Simulation summary

surface reaction hfac(ads) → CF₂C(O)CHC(CF₃)O(ads) + F(ads) on Cu(111), hfac: hexafluoroacetylacetonate by rev-vdW-DF2 => TS C···F distance (bond cleavage) 1.93 Å, magnitude of the imaginary vibrational wavenumber at the saddle point, slab kept rigid 327 cm⁻¹, net QTAIM charge on the adsorbate in the transition state -1.46 e, zero-point energy correction to the forward activation energy -0.07 eV
surface reaction CFO_ads → CO_ads + F_ads on single-crystal Ir(211) by rev-vdW-DF2 (remark: the saddle is mainly another motion than the bond's breaking) => TS C···F distance (bond cleavage) 1.42 Å, magnitude of the imaginary vibrational wavenumber at the saddle point, slab kept rigid 56 cm⁻¹, net QTAIM charge on the adsorbate in the transition state -0.36 e, zero-point energy correction to the forward activation energy -0.03 eV